NiGa [Pm-3m], slip by [001] on (110) by r²SCAN (remark: not checked against measurements) -> unstable stacking energy, atoms relaxed laterally as well as along the fault normal 402 mJ/m², u<sub>max</sub>/u<sub>slip</sub> on the γ-line, relaxed both normal to the plane and sideways 0.73
amorphous ternary oxide containing gallium and zinc in a mole ratio of 1 to 5, Ga atom (bonded to 4 O at 1.78 to 1.96 Å), quenched sample no. 1, free of defects by HSE06 on r²SCAN geometries (remark: such values missed their lab check; a learned potential made the glass) -> ⁷¹Ga quadrupolar coupling constant C_Q 29.5 MHz
amorphous In-Ga-Zn oxide (In:Ga:Zn = 2:1:1), O atom (bonded to 1 In and 3 Zn; 2.85 Å from the defect) at an O vacancy holding one H (charge -1; as H on metal; the missing O was bonded to 2 In and 1 Ga; nearest metals Ga at 1.5 Å, In at 1.7 Å, In at 2.3 Å, Ga at 3.8 Å and In at 3.9 Å) by HSE06 on r²SCAN geometries (remark: such values missed their lab check; a learned potential made the glass; metals trap two of the electrons, and in HSE06 such forms are almost never as stable as charge +1) -> ¹⁷O quadrupolar coupling constant C_Q 3.62 MHz
bare monoclinic ZrO2(-111), etch step *OH + *OH → *O + H2O(g) (H2O forming from OH and a neighbouring OH; once the site has reacted with 2 HBr), 1.33 nm² cell by HSE06-D3(BJ)//r²SCAN+rVV10 (remark: not checked against measurements; a better way to the gas may need less; a higher saddle may lie on the way; the initial surface may have a lower form; the saddle covers only a later part of the step) -> effective barrier including desorption, defined as the largest rise from any state to a later state 2.64 eV